Q: What does PET-OMat-S (machine-learned potential) give for ZnIr3Sc2 (space group P-3m1)?
A: The E_f is -0.75 eV/atom.

Task: estimate the TM result for AgCu3 (space group I4/mmm).
Answer: E_f 0.09 eV/atom

Task: estimate the r2SCAN+D3(BJ)-ATM result for ZnSiSe3 (space group R-3) (remark: doubtful: it includes the strain energy of another functional's geometry).
Answer: E_f -0.45 eV/atom

Task: estimate the MACE-MPA-0 (machine-learned potential) result for La2GeTiO6 (space group R-3).
Answer: E_f -2.93 eV/atom

Task: estimate the DFT-LDA result for CaSr3K2Rb2Sb4 (space group Fmm2) (remark: doubtful: it includes the strain energy of another functional's geometry).
Answer: E_f -0.78 eV/atom

Q: What does PET-MAD-S 1.6 (machine-learned potential) give for Mg2SeS3 (space group Pm)?
A: The E_f is -1.00 eV/atom.

Q: What does PET-OMat-S (machine-learned potential) give for Rh6Sm2BC (space group Fm-3m)?
A: The E_f is -0.61 eV/atom.

As measured, HfSi (Pnma) has a formation enthalpy of -142 kJ/mol (298 K).
Q: What does PET-OMAD-S (machine-learned potential) give for HfSi (space group Fm-3m)?
A: The E_f is -0.62 eV/atom.

Task: estimate the WC result for InGaAgLa (space group F-43m) (remark: doubtful: it includes the strain energy of another functional's geometry).
Answer: E_f -0.41 eV/atom

Task: estimate the HSE06 hybrid DFT result for HfCuSn (space group P63mc).
Answer: E_f -0.33 eV/atom

Task: estimate the DFT (PBEsol) result for cubic inverse perovskite Ca3GeO.
Answer: E_f -1.63 eV/atom

Q: What does r2SCAN meta-GGA give for TlSbCl6 (space group C2/m)?
A: The E_f is -0.97 eV/atom.

Task: estimate the r2SCAN meta-GGA result for RbBr2 (space group I4/mmm).
Answer: E_f -1.48 eV/atom

Task: estimate the rMS-RPBEl result for YGeS (space group P4/nmm).
Answer: E_f -1.36 eV/atom

Q: What does DFT (PBEsol) give for Ni3Mo4 (space group P6/mmm)?
A: The E_f is -0.01 eV/atom.

Task: estimate the SOGGA result for PtZrGe (space group P6_3mc).
Answer: E_f -1.02 eV/atom

Q: What does BEEF-vdW give for PN2F5 (space group P1) (remark: doubtful)?
A: The E_f is -1.95 eV/atom.

Task: estimate the PET-OMat-S (machine-learned potential) result for Ga2AgPd2Y (space group P-3m1).
Answer: E_f -0.64 eV/atom

Task: estimate the r2SCAN+SOC result for Al2Ga2As2PSb (space group P2).
Answer: E_f -0.45 eV/atom

Q: What does DFT-LDA give for Pd2YAl (space group P4/mmm)?
A: The E_f is -0.85 eV/atom.

Task: estimate the PET-MAD-S 1.6 (machine-learned potential) result for NaF3 (space group R-3m).
Answer: E_f -1.42 eV/atom

Q: What does rSCAN give for CsLiHfBr4Cl2 (space group C2) (remark: doubtful: it includes the strain energy of another functional's geometry)?
A: The E_f is -1.99 eV/atom.

Q: What does HSE06 hybrid DFT give for Ge5Se4Te (space group I4/mmm)?
A: The E_f is -0.11 eV/atom.

Task: estimate the DFT (PBEsol) result for Mg3Hf3NiPd5 (space group Cmm2).
Answer: E_f -0.63 eV/atom